{"compound": "wurtzite GaN", "space_group": "P63mc", "system": "B on Ga's site next to Mn on Ga's site, charge +2, spin 1, about Cs symmetry, nucleus: Ga with 4 N at 1.92 to 2.00 Å, 3.16 Å from the atom with the most spin, mean of 2 alike", "method": "r²SCAN on HSE06 geometries", "remark": "the isotropic part lacks core polarization; in a test radical the isotropic part was over 25% off the all-electron value", "isotropic ⁶⁹Ga hyperfine coupling a [MHz]": 34.0, "axial ⁶⁹Ga hyperfine coupling b (A∥ = a + 2b) [MHz]": 2.45}